Computed values

Compound	Symmetry	Theory	Computed band gap [eV]
ordered TaAs0.25P1.75	P1, #1	HSE	0.00